Simulation summary

Q: What does Tersoff (force field) give for GeSi5 in I-4m2 (at 4 GPa)?
A: The lowest zone-center optical phonon frequency (negative if imaginary) is 166.8 cm-1.

Q: What does DFT (LDA) give for rhombohedral ordered Cd0.5Zn0.5Se in R3m, no. 160 (-1% equibiaxial strain in (0001))?
A: The lowest zone-center optical phonon frequency (negative if imaginary) is 39.90 cm-1.